First-principles data

[ωB97X-D3(BJ)] transition state of the gas-phase ligand exchange Ir(acac)(CO)2 + AlH3 → IrH(CO)2 + AlH2(acac), singlet path, step 2 of 2; acac: acetylacetonate: Ir-O bond length (bond that breaks during the reaction) = 2.07 Å, Mayer bond order (MBO) of the Ir–O bond cleaved during the reaction = 0.34, Al-H bond length (bond that breaks during the reaction) = 2.05 Å, Mayer bond order (MBO) of the Al–H bond cleaved during the reaction = 0.22, Ir–H distance (bond formed in the reaction) = 1.66 Å, MBO of the Ir–H bond that forms in the reaction = 0.65
[ωB97X-D3(BJ)] gas-phase protolysis Ir(acac)(cod) + HCl → Ir(cod)Cl + Hacac, Hacac: acetylacetone (enol), acac: acetylacetonate, cod: 1,5-cyclooctadiene: distance between the Ir and O atoms of the reacting bond in the first reactant = 2.06 Å, MBO(Ir–O) for the reacting bond in the first reactant = 0.87, net charge on the Ir atom in reactant 1 by Hirshfeld partitioning = 0.20 e, r(H-Cl) for the reacting bond of reactant 2 = 1.28 Å, Mayer bond order of the second reactant's reacting hydrogen–chlorine bond = 0.99
[ωB97X-D3(BJ)] transition state of the gas-phase ligand exchange Ir(hfac)(CO)2 + AlH3 → IrH(CO)2 + AlH2(hfac), singlet path, step 1 of 2; hfac: hexafluoroacetylacetonate: Ir-O bond length (bond that breaks during the reaction) = 2.05 Å, Mayer bond order (MBO) of the Ir–O bond cleaved during the reaction = 0.81, Al-H bond length (bond that breaks during the reaction) = 1.60 Å, Mayer bond order (MBO) of the Al–H bond cleaved during the reaction = 0.92, Ir–H distance (bond formed in the reaction) = 2.87 Å, MBO of the Ir–H bond that forms in the reaction = 0.03
[ωB97X-D3(BJ)] the product complex of the gas-phase ligand exchange Ir(acac)(CO)2 + AlI3 → IrI(CO)2 + Al(acac)I2, singlet; acac: acetylacetonate: Ir-O bond length (bond that breaks during the reaction) = 3.57 Å, Mayer bond order (MBO) of the Ir–O bond cleaved during the reaction = 0.00, Al-I bond length (bond that breaks during the reaction) = 4.53 Å, Mayer bond order (MBO) of the Al–I bond cleaved during the reaction = 0.00, Ir–I distance (bond formed in the reaction) = 2.62 Å, MBO of the Ir–I bond that forms in the reaction = 0.75
[ωB97X-D3(BJ)] gaseous Ir(OH)2⁺, singlet, cation of: dihydroxoiridium: Ir–O interatomic distance (central atom to ligand) = 1.714 Å, O–Ir–O valence angle = 180 deg